PBEsol on rescaled r2SCAN geometries run on CuAl₂ intermetallic (I4/mcm), free-standing [100] NW (diameter 0.8 nm), 21 atoms per unit cell, composition Al₁₄Cu₇, T = 300 K, transport along the wire axis (remark: not checked against measurements) finished: ballistic conductance (Fermi level shifted by -0.2 eV) = 4.01 G₀, ballistic conductance (Fermi level shifted by -0.1 eV) = 4.06 G₀, ballistic conductance (Fermi level shifted by +0.1 eV) = 5.69 G₀, ballistic conductance (Fermi level shifted by +0.2 eV) = 4.67 G₀
CCSD(T)//PBE0-D3(BJ) run on the gas-phase reaction SiH3(NCO) → SiH2 + HNCO (remark: not checked against measurements) finished: activation enthalpy at 298 K (one step) = 335.2 kJ/mol
r2SCAN + Boltzmann transport with a constant relaxation time run on HfV2H4 (I41/a), r2SCAN structure (remark: this method missed its lab check on Hall coefficients for a constant mean free path) finished: ordinary weak-field Hall coefficient at 295 K (negative if electron-like) (field along a) = 0.167 ×10⁻¹⁰ m³/C, ordinary weak-field Hall coefficient at 295 K (negative if electron-like) (field along c) = -0.773 ×10⁻¹⁰ m³/C, ordinary weak-field Hall coefficient at 295 K (negative if electron-like) (averaged over directions) = -0.146 ×10⁻¹⁰ m³/C
PBE0-D3(BJ)//ωB97X-D3(BJ) run on gas-phase dissociation SiH2(PMe3) → SiH2 + PMe3 (remark: not checked against measurements) finished: bond dissociation energy at 0 K = 1.90 eV
HISS run on hafnon (HfO₄Si), substitutional P on the Si site (P_{Si}), M_tot = 0 μ_B at q = -1, M_tot = 1 μ_B at q = -2 (remark: it has rearranged away from the named sites; one charge is never the lowest (negative U); the host itself traps this carrier about as well; this method missed its lab check) finished: transition level above valence band (-1/-2) = 8.05 eV, transition level below conduction band (-1/-2) = 0.16 eV
r2SCAN on r2SCAN+rVV10 geometries run on hydroxylated α-Al2O3(0001), with 15.3 bridging OH per nm², O atom (in C12H27HfO3; bonded to C and Hf; accepting an H bond from O; O-C 1.42 Å, O-Hf 2.00 Å; one of 2 alike) of the adsorbed product of the step O-H* + Hf(OtBu)4 → O-Hf(OtBu)3* + tBuOH, coverage 0.73 per nm² (remark: the product may have lower forms) finished: Bader charge of O (ground state) = -1.24 e, Bader charge of O (with the core hole, counting its charge) = -0.72 e, adsorbate's gain of Bader electrons with the core hole (which overstates the charge transfer) = 0.15, range of the initial-state O 1s shifts over the like atoms (highest less lowest) = 0.13 eV
DFT-r2SCAN run on Al (Fm-3m), cleavage through a sheet of interstitial He in the (111) plane, 3.63 He per nm² or 1 per 4 primitive cells of the plane, neutral cell, cut between atomic planes 2.30 Å apart (remark: the guests by themselves already part the crystal) finished: rigid separation energy (at a rigid opening of 2.2 Å) = 0.498 J/m², rigid separation energy (rigidly separated, far apart) = 0.572 J/m²
DFT-r2SCAN run on Si segregant at the Ta-terminated Mo(110)/WC-type TaN(0001) coincidence interface, substitutional at the Mo site under greatest compression, 1.05 nm² per solute, 15:14 supercell matching, rotation 0.4°, in-plane strain in TaN of 1.4% and -0.7% (remark: not checked against measurements; an idealized interface, with no sites tried inside the TaN) finished: segregation energy from a substitutional site in bulk Mo (negative if bound) = 0.09 eV